{"compound": "CNV₂W₂", "space_group": "I4̄m2, no. 119", "method": "WC", "remark": "doubtful: it includes the strain energy of another functional's geometry", "energy of formation [eV per atom]": -0.52}
{"compound": "NbZn2Al", "space_group": "P4/mmm", "method": "optB86b-vdW", "energy of formation [eV per atom]": -0.29}
{"compound": "SSe₃Zn₄", "space_group": "P4̄m2, no. 115", "method": "LAK", "remark": "doubtful: it includes the strain energy of another functional's geometry", "energy of formation [eV per atom]": -0.95}
{"compound": "Ba4MgSn", "space_group": "P4/mmm", "method": "HSE06", "energy of formation [eV per atom]": -0.28}
{"compound": "Al₂InP₂Sb", "space_group": "P3m1, no. 156", "method": "vdW-DF2", "energy of formation [eV per atom]": -0.41}
{"compound": "Sr2PtH4", "space_group": "I4/mmm", "method": "LDA", "energy of formation [eV per atom]": -0.71}
{"compound": "BeTe₄Zn₃", "space_group": "P3m1, no. 156", "method": "AM05", "remark": "doubtful: it includes the strain energy of another functional's geometry", "energy of formation [eV per atom]": -0.36}
{"compound": "AgCRuSc₂", "space_group": "P4/mmm, no. 123", "method": "SevenNet-0 (machine-learned potential)", "energy of formation [eV per atom]": -0.43}
{"compound": "AuRhSe₂", "space_group": "R3̄m, no. 166", "method": "LDA", "energy of formation [eV per atom]": -0.10}
{"compound": "Ga5NAs4", "space_group": "R3m", "method": "r2SCAN+rVV10", "energy of formation [eV per atom]": -0.28}
{"compound": "CdZn2Se2Te", "space_group": "P3m1", "method": "PBEsol", "energy of formation [eV per atom]": -0.49}
{"compound": "niobium gallium carbide (Nb₂GaC)", "space_group": "R3̄m, no. 166", "method": "r2SCAN+rVV10", "energy of formation [eV per atom]": -0.55}
{"compound": "GaHfMn", "space_group": "I4mm, no. 107", "method": "PET-OMat-S (machine-learned potential)", "energy of formation [eV per atom]": -0.23}
{"compound": "CsRbAgCl7", "space_group": "I-4m2", "method": "r2SCAN+D4", "energy of formation [eV per atom]": -1.18}
{"compound": "AsBa₂Mg₄P₂Sb", "space_group": "I4mm, no. 107", "method": "LAK", "remark": "doubtful: it includes the strain energy of another functional's geometry", "energy of formation [eV per atom]": -0.92}
{"compound": "Cu₃Mg₂Sc₂", "space_group": "R3̄m, no. 166", "method": "rSCAN", "remark": "doubtful: it includes the strain energy of another functional's geometry", "energy of formation [eV per atom]": -0.14}